{"formula": "famatinite-type Cu3AsSe4", "case": "iodine incorporated on the selenium sublattice, 1 in 16", "xc": "DFT-PBEsol", "substitution energy [eV]": 0.19}
{"formula": "germanium-III", "case": "substitutional bismuth (site 1 of 2), 1 in 48", "xc": "DFT-r2SCAN", "substitution energy [eV]": 1.23}
{"formula": "6R-TaS2", "sg": "R3m", "case": "Na substituting for Ta (site 2 of 2), 1 in 8", "xc": "DFT-HSE06", "remark": "doubtful: it includes the strain energy of another functional's geometry", "substitution energy [eV]": 4.27}
{"formula": "Mo2Co2Ni3Si8", "sg": "R3m", "case": "arsenic incorporated on the silicon sublattice (site 6 of 8), 1 in 24", "xc": "optB88-vdW", "remark": "doubtful: it includes the strain energy of another functional's geometry", "substitution energy [eV]": 0.28}
{"formula": "2H-WS2", "sg": "P63/mmc", "case": "Te substituting for W, 1 in 8", "xc": "r2SCAN+D3(BJ)", "substitution energy [eV]": 6.49}
{"formula": "Ti2Ag", "sg": "I4/mmm", "case": "As substituting for Ti, 1 in 18", "xc": "PET-OMat-S (machine-learned potential)", "substitution energy [eV]": -0.75}
{"formula": "ordered Ge0.5Si2.5C", "sg": "P3m1", "case": "sulfur incorporated on the carbon sublattice (next to 4 Si), 1 in 8", "xc": "DFT-PBEsol", "remark": "doubtful: the cell, or its vacuum, may be too small for this result", "substitution energy [eV]": -0.70}
{"formula": "La3Pt4Zn4", "sg": "C2/m", "case": "cadmium incorporated on the zinc sublattice, 1 in 12", "xc": "DFT-r2SCAN", "substitution energy [eV]": 0.34}
{"formula": "Ba2F2BrI", "sg": "P4mm", "case": "sulfur incorporated on the bromine sublattice, 1 in 4", "xc": "r2SCAN+D3(BJ)-ATM", "substitution energy [eV]": 2.81}
{"formula": "Cu7Sn", "sg": "Fm-3m", "case": "antimony incorporated on the tin sublattice, 1 in 4", "xc": "DFT-PBEsol", "remark": "doubtful", "substitution energy [eV]": 0.27}
{"formula": "Rh2Ga2Ge", "sg": "P-3m1", "case": "lead incorporated on the gallium sublattice, 1 in 12", "xc": "DFT-PBEsol", "substitution energy [eV]": 1.00}
{"formula": "In4As3Sb", "sg": "P1", "case": "Ge substituting for Sb, 1 in 4", "xc": "DFT (LDA)", "remark": "doubtful: it includes the strain energy of another functional's geometry", "substitution energy [eV]": 0.66}
{"formula": "CaPdSi", "sg": "P2_1/c", "case": "indium incorporated on the palladium sublattice, 1 in 8", "xc": "PET-OMat-S (machine-learned potential)", "substitution energy [eV]": 1.76}
{"formula": "cubic perovskite BaNbO3", "sg": "Pm-3m", "case": "Re substituting for Nb, 1 in 8", "xc": "rVV10", "remark": "doubtful: it includes the strain energy of another functional's geometry", "substitution energy [eV]": 3.51}
{"formula": "SrCaGaSi", "sg": "Amm2", "case": "Ta substituting for Ca, 1 in 7", "xc": "DFT-PBEsol", "remark": "doubtful: it relaxed to a cell whose proportions differ from the given one's by over 8%", "substitution energy [eV]": 2.67}
{"formula": "Ga7AlSe5S3", "sg": "P3m1", "case": "In substituting for Ga (site 4 of 7), 1 in 21", "xc": "rVV10", "substitution energy [eV]": 0.22}
{"formula": "LiNbO3-type zinc metagermanate", "case": "indium incorporated on the zinc sublattice, 1 in 8", "xc": "PET-OMAD-S (machine-learned potential)", "substitution energy [eV]": 0.63}
{"formula": "gamma-titanium monoaluminide", "sg": "P4/mmm", "case": "hafnium incorporated on the titanium sublattice, 1 in 16", "xc": "DFT-HSE06", "substitution energy [eV]": 0.26}
{"formula": "Cs2RbTiF6", "sg": "I4/m", "case": "chlorine incorporated on the fluorine sublattice (6-fold site), 1 in 18", "xc": "DFT-PBEsol", "substitution energy [eV]": 2.03}
{"formula": "NbMo3S3Se5", "sg": "Cm", "case": "bismuth incorporated on the sulfur sublattice (next to 2 Mo and 1 Nb), 1 in 6", "xc": "HSE06+D3(BJ)", "substitution energy [eV]": 2.17}
{"formula": "Ba2AgAu4Sb3", "sg": "C222", "case": "Pt substituting for Au (site 3 of 3), 1 in 12", "xc": "DFT-r2SCAN", "substitution energy [eV]": -0.54}
{"formula": "Au4AgCu2Sn5", "sg": "P3m1", "case": "gallium incorporated on the gold sublattice (site 2 of 4), 1 in 12", "xc": "DFT-r2SCAN", "substitution energy [eV]": 0.49}
{"formula": "NbMo3S4Se4", "sg": "Pmm2", "case": "bromine incorporated on the sulfur sublattice (next to 3 Mo), 1 in 16", "xc": "HSE06+D3(BJ)", "remark": "doubtful: it includes the strain energy of another functional's geometry", "substitution energy [eV]": 0.50}
{"formula": "Ba2Mg4GaSn3", "sg": "C222", "case": "aluminum incorporated on the magnesium sublattice (site 2 of 3), 1 in 12", "xc": "PET-OMAD-S (machine-learned potential)", "substitution energy [eV]": 0.35}
{"formula": "alpha-cristobalite GeO2", "sg": "P41212", "case": "Se substituting for O, 1 in 16", "xc": "vdW-DF-cx", "remark": "doubtful: it includes the strain energy of another functional's geometry", "substitution energy [eV]": 2.98}
{"formula": "Heusler Co2FeSi", "case": "rhenium incorporated on the silicon sublattice, 1 in 8", "xc": "DFT-HSE06", "remark": "doubtful: it includes the strain energy of another functional's geometry", "substitution energy [eV]": 5.39}
{"formula": "Ni5GaBi", "sg": "P4/mmm", "case": "germanium incorporated on the bismuth sublattice, 1 in 4", "xc": "vdW-DF2", "remark": "doubtful: it includes the strain energy of another functional's geometry", "substitution energy [eV]": -0.53}
{"formula": "pyrite-type palladium dinitride", "case": "chromium incorporated on the palladium sublattice, 1 in 16", "xc": "DFT-r2SCAN", "remark": "doubtful", "substitution energy [eV]": -1.26}
{"formula": "lithium barium orthophosphate", "sg": "Cc", "case": "silicon incorporated on the phosphorus sublattice, 1 in 6", "xc": "optB88-vdW", "remark": "doubtful: it includes the strain energy of another functional's geometry", "substitution energy [eV]": 1.46}
{"formula": "CsAgCdTe2", "sg": "I-4m2", "case": "aluminum incorporated on the cadmium sublattice, 1 in 5", "xc": "DFT (LDA)", "remark": "doubtful: it includes the strain energy of another functional's geometry", "substitution energy [eV]": 0.72}
{"formula": "Ca3In4Ge2", "sg": "P31m", "case": "lead incorporated on the indium sublattice (12-fold site), 1 in 12", "xc": "MACE-MPA-0 (machine-learned potential)", "substitution energy [eV]": 0.28}
{"formula": "Ti2Sn", "sg": "P6_3/mmc", "case": "aluminum incorporated on the tin sublattice, 1 in 12", "xc": "rMS-RPBEl", "remark": "doubtful: it includes the strain energy of another functional's geometry", "substitution energy [eV]": 0.23}